Computed values

Formula; Space group; System; Method; Remark; Result
orthorhombic IMoO₆Rb; #33; Ta at the Mo position; hybrid DFT (HSE06); -; "transition level above valence band (+1/-1) 1.27 eV; transition level below conduction band (+1/-1) 2.48 eV"
Li2HPO3·H2O; P21/c; O vacancy; DD-RSH-CAM; -; "transition level above valence band (+2/0) 4.80 eV; transition level below conduction band (+2/0) 6.05 eV; transition level above valence band (0/-2) 8.04 eV; transition level below conduction band (0/-2) 2.81 eV"
tetragonal BeLiP; #129; vanadium at the Li position; hybrid DFT (HSE06); -; "transition level above valence band (+1/0) 1.08 eV; transition level below conduction band (+1/0) 0.68 eV"
tetragonal CaCuFS; #129; S vacancy; r2SCAN with HSE06 band edges; further charges may be stable; "transition level above valence band (0/-1) 2.70 eV; transition level below conduction band (0/-1) 0.19 eV; transition level above valence band (-1/-2) 2.75 eV; transition level below conduction band (-1/-2) 0.14 eV"